According to PBE+D3, an isolated sheet of alpha-stannous oxide (P4/nmm) (5-layer-thick film) has a cleaving energy of 0.43 J/m^2.

At the PET-MAD-S 1.6 (machine-learned potential) level, an isolated sheet of Se4SnTi (P2/m) (2-layer-thick film) (remark: doubtful: it includes the strain energy of another functional's geometry) shows a cleaving energy of 0.07 J/m^2.

According to PBE+D3(BJ), an isolated sheet of CdI2-type hafnium disulphide (2-layer-thick film) has a cleaving energy of 0.41 J/m^2.

At the rev-vdW-DF2 level, an isolated sheet of boron nitride (BN) (P-6m2) (2-layer-thick film) shows a cleaving energy of 0.38 J/m^2.